The As_Se defect (8-fold site) in CmSe2 in P4/nmm (1 in 16) was studied in HISS, where its maximum local spin moment equals 6.849 μB.
Within OFR2, Ge substituting for Ga (site 2 of 6) in Ga3AlP3Sb in P3m1 (1 in 18) is found to have a calculated gap between the highest occupied and lowest unoccupied levels of 0.000 eV.
Within MACE-MPA-0 (machine-learned potential), IrRhCo2Al4 in P4/mmm is found to have an incompressibility of 207 GPa.
Within HSE06, the neutral Hf_Sb defect in Hf2CSb in P6_3/mmc (32-atom cell) is found to have a D(E) averaged from about 0.4 eV below to about 0.4 eV above EF of 0.436 states/eV per atom.
Within EAM (force field), Co9Ag7 in P3m1 is found to have an incompressibility of 144 GPa.
Pd5Se2 in C2/c was studied in mBEEF, where its D(E) averaged from about 0.4 eV below to about 0.4 eV above EF equals 0.596 states/eV per atom.
Within r2SCAN, InAlPSb in R3m is found to have a cell volume per atom of 27.3 A^3/atom.
Within PET-OMat-S (machine-learned potential), Al2BPAs2 in P3m1 is found to have a formation energy of -0.11 eV per atom.